CuAl2-type FeZr2 was studied in r2SCAN, where its calculated energy gap equals 0.00 eV. As measured, it has a band gap of 0 eV (C16, a metal, no gap).
HfZr3C3N in C2/m was studied in PBE, where its mass density equals 8.206 g cm⁻³, its mean distance to the closest neighbouring atom equals 2.327 angstrom, its mean bond length at the N site for 6-fold coordination equals 2.335 angstrom and its mean bond length at the C site for 6-fold coordination equals 2.333 angstrom.
Within r2SCAN, the (0 1 0) facet of orthorhombic NiCoGeSi in Pmn2_1 (10.6 Å film) (remark: doubtful: it includes the strain energy of another functional's geometry) is found to have a surface formation energy of 2.34 J m⁻².
Within LDA, the (1 0 0) facet of orthorhombic WTiO5 in Pmn2_1 (9.5 Å film) (remark: doubtful: it includes the strain energy of another functional's geometry) is found to have a surface formation energy of 1.00 J m⁻².
The (101) surface of CoSn2 in I4/mcm (4.1 Å film) was studied in PBE (remark: doubtful: it includes the strain energy of another functional's geometry), where its surface formation energy equals 0.66 J m⁻².
Within WC, a Sn-on-Al substitution (Sn_Al) in trigonal AlGaAs2 in P3m1 (under -0.8% of biaxial strain in the (0001) plane, 1 in 9) (remark: doubtful: it includes the strain energy of another functional's geometry) is found to have a substitutional energy of 1.88 eV.
A neutral Sc antisite on the Si site (Sc_Si) in cubic Ir7Sc4Si6 in Im-3m (34-atom cell, from the pure elements) was studied in LAK (remark: doubtful: it includes the strain energy of another functional's geometry), where its E_f equals 1.23 eV.
Within PBE, the (0 1 0) facet of orthorhombic WNb in Cmmm (6.8 Å film) is found to have an average DOS within approximately ±0.2 eV of the Fermi level of 1.024 states/eV per atom.